Se-site-doped ZnSe (F-43m) with 6.9×10²⁰ Cl atoms per cm³ (3.12% of that sublattice), periodic neutral impurities, r2SCAN lattice of the undoped host, spin-orbit coupling neglected; HSE06 on r2SCAN geometries (remark: not checked against measurements); Fermi level above the conduction band edge (undoped host with as many electrons in rigid bands): 1.194 eV; density of states at the Fermi level (undoped host with as many electrons in rigid bands): 1.7e+21 per eV per cm³
amorphous GeSe2, one HF molecule; r2SCAN+rVV10 (remark: not checked against measurements; a learned potential made the glass); solution energy at the lowest site (from the free gas, negative if bound, median over 5 cells): -0.48 eV; solution energy at the lowest site with zero-point energy (from the free gas, negative if bound, median over 5 cells): -0.43 eV
Ge-site vacancy close to the SiO2/Si0.25Ge0.75(001) interface with relaxed Si0.25Ge0.75, 2.1 Å deep in Si0.25Ge0.75 from interface 2, site coordinated by 2 Ge and 2 Si; r²SCAN (remark: one site in one model; one charge is only metastable; the carrier is trapped on other atoms nearby; not converged with the cell's size; the same calculation in HSE06 missed its lab check); transition level above valence band of Si0.25Ge0.75 (0/-1): -0.01 eV
aqueous-phase ligand substitution step [Fe(C2H3N3)(H2O)5]²⁺ + C2H3N3 ⇄ [Fe(C2H3N3)2(H2O)4]²⁺ + H2O, ligand, in any protonation state: 1,2,4-triazole; ωB97M-V/C-PCM//B3LYP-D4 with no outer waters (remark: the same calculation in ωB97M-V/SMD missed its lab check); log10 of the binding constant at 25 °C: 0.7
a-In–Ga–Zn–O with cation ratio In:Ga:Zn = 5:1:6, O atom (bonded to 1 Ga and 3 Zn; 2.75 Å from the defect) at an O vacancy holding two H (charge +2; as one H on metal and a hydroxyl; the missing O was bonded to 2 In and 1 Ga; nearest metals Ga at 1.8 Å, In at 2.3 Å, In at 2.4 Å, Zn at 3.4 Å and Zn at 3.7 Å); HSE06 on r2SCAN geometries (remark: such values missed their lab check; a learned potential made the glass); quadrupole coupling C_Q of ¹⁷O: 1.94 MHz
2H-WSe2 (P63/mmc) with Sb on 2.08% of the Se sites (6.7×10²⁰ cm⁻³), bulk layered crystal, periodic array of neutral dopants, at the undoped r2SCAN+rVV10 lattice; r2SCAN on r2SCAN+rVV10 geometries (remark: not checked against measurements); change from spin-orbit coupling in the Fermi level's depth in the band (undoped host with as many holes in rigid bands): -0.056 eV
SiCl_ad on the CoSi(100) facet terminated by both Co and Si and already bearing O adatoms at an areal density of 10.2 nm⁻², cell cross-section 1.17 nm^2; rev-vdW-DF2 (remark: this method missed its lab check on clean surfaces; the surface itself rearranges; the layer rearranges into a lower form than its reference; an adsorbed state may be short-lived; may include a further rebuilding of the surface); change in adsorption energy from the clean surface (positive if weaker): -0.09 eV
monolayer PtSe2 on a polar monolayer of α-In2Se3-type Al2Se3, 1×1 on 1×1 cells, the polar layer strained to fit, the polar layer's dipole towards PtSe2, which lies on its fourfold side; r2SCAN+rVV10 (remark: not checked against measurements); interlayer binding energy: 16.81 meV/Å²; interlayer spacing between the facing atomic planes: 3.240 Å; electrostatic potential step (vacuum above minus below): 1.818 V; electron transfer from the polar layer to PtSe2: 4.50 ×10¹² cm⁻²
4H-CSi, substitutional Pt on the Si site, 4H polytype, charge -1, spin 3/2, on the hexagonal site of Si, about C3v symmetry, nucleus: C with 4 Si at 1.87 to 1.89 Å, 4.77 Å from the atom with the most spin, mean of 9 alike; PBEsol on HSE06 geometries; isotropic ¹³C hyperfine coupling a: 6.15 MHz; axial ¹³C hyperfine coupling b (A∥ = a + 2b): 1.12 MHz; net spin on the atom (in its Voronoi cell): 0.031 electrons
(2×1) Si(001) at zero adsorbate coverage, reaction SiHCl3(g) → SiCl3* + H* (dissociative adsorption) at facing atoms of two dimer rows (bare Si and bare Si), slab area 2.36 nm² per cell; r2SCAN+rVV10 (remark: not checked against measurements; a bare dimer is flat rather than buckled in some state); adsorption energy before reaction (negative if bound): -0.43 eV; reaction energy (from the separated reactants to the product): -2.24 eV
amorphous In-Ga oxide (In:Ga = 3:1), In atom (with a share of the trapped electrons; neighbours O at 2.11, 2.17 and 2.19 Å; nearest metal In at 2.80 Å; 3.25 Å from the defect) at interstitial H (charge -1; as a hydroxyl; nearest metals In at 2.6 Å, In at 2.6 Å, In at 3.0 Å, In at 3.0 Å and Ga at 3.2 Å); r2SCAN ΔSCF (remark: not checked against measurements; a learned potential made the glass; it may ionize in a larger cell; metals trap two of the electrons, and in HSE06 such forms are almost never as stable as charge +1; includes a lasting rearrangement of the glass; without the cell's charged background, about 0.2 eV higher per unit of positive charge); core-level In 3d binding-energy shift (relative to its element's mean in the defect-free film): -0.46 eV
a Si dangling bond (backed by three O) near the interface of SiO2 on Si(001) (model 3), 3.6 Å into the amorphous SiO2 from interface 2, total charge 0, reaction: Si• + H2S → Si-SH + H; HSE (remark: one path at one site in one model; not checked against measurements); forward barrier: 0.19 eV; reverse barrier: 0.10 eV; reaction energy (final less initial state): 0.09 eV